Simulation summary

[revPBE] δ-titanium mononitride: density of electronic states g(E) within roughly 0.2 eV on either side of the Fermi level = 0.434 states/eV per atom, average band velocity magnitude at E_F = 6.925 10⁵ m/s, Hill-averaged shear modulus G_H = 180.7 GPa, Young's modulus E in the Hill approximation = 441.6 GPa, stiffness matrix element C11 = 548.6 GPa, stiffness matrix element C12 = 122.6 GPa [experiment: shear modulus 192 GPa (cubic), Young's modulus 345 GPa, C11 625 GPa (cubic), C12 165 GPa (cubic)]
[GGA-PBEsol] InAlPAs [#25], -4.5% biaxial strain in the (001) plane (remark: doubtful): one-third of the trace of the high-frequency dielectric tensor = 10.64, long-wavelength refractive index n_∞ averaged over polarisation directions = 3.263
[r²SCAN] A15 Ta3Ge [#223]: density of electronic states g(E) within roughly 0.2 eV on either side of the Fermi level = 1.047 states/eV per atom
[GGA-PBE] Sr2MgReO6 [Fm-3m], +2.4% shear strain between [001] and [110]: average nearest-neighbor distance = 2.117 Å, shortest center-to-vertex distance in the Sr coordination polyhedron = 2.790 Å, distance from Sr to its farthest first-shell neighbor = 2.851 Å
[r²SCAN] Sb4N3F3 [#12]: computed minimum direct band gap = 0.518 eV
[LAK] Sn3SiC4 [#215]: volume = 14.8 Å3/atom
[GGA-PBEsol] HfW2TiO8 [#6]: volume = 11.3 Å3/atom
[HSE06@PBE] Ga7AlAs8 [#115]: computed band gap E_g = 1.40 eV